Compound; Symmetry; Case; Functional; Remark; Static dielectric constant
monoclinic Cs2OsO2F4; C2/m; uniaxially strained by -2.4% along [001]; DFT (PBEsol); doubtful; 8.4
monoclinic Sr2GaBiO6; C2/m; -; r2SCAN meta-GGA; doubtful; 20.8
monoclinic Mg3CdSSeTe2; Cm; under an applied pressure of 1 GPa; r2SCAN meta-GGA; -; 7.7
Lu2Si2O7; C2/m; at 16 GPa; r2SCAN meta-GGA; -; 8.8
monoclinic Li3Ag2AuF6; C2/m; -; r2SCAN meta-GGA; -; 7.8
rhombohedral Ba3P2O8; R-3m; sheared by +4.5% between the [1-100] and [11-20] axes; DFT (PBEsol); -; 15.7
monoclinic CaPbCdO2Cl2; Cm; -; DFT (PBEsol); -; 15.2
tetragonal Rb4K2OTe2; I4/mmm; -; r2SCAN meta-GGA; -; 9.1